Calculated properties

crystal, space group, system, theory, result
SrMgZn2, Amm2, -, MACE-MPA-0 (machine-learned potential), lowest optical phonon at the zone centre (negative if imaginary) 69.26 cm⁻¹
2H-CuYO2, -, -1.6% strain applied along the [0001] axis, r2SCAN+D3(BJ)-ATM, lowest optical phonon at the zone centre (negative if imaginary) 30.08 cm⁻¹; mean electronic relative permittivity 4.678; long-wavelength refractive index (mean over directions) 2.163; birefringence (extraordinary less ordinary index) -0.171